EAM (force field) run on Co (No. 166) finished: compression modulus = 185 GPa; vs experiment: Co (hexagonal, P63/mmc): bulk modulus = 190.3 GPa (single crystal, 298 K, adiabatic, from single-crystal elastic constants, Voigt average)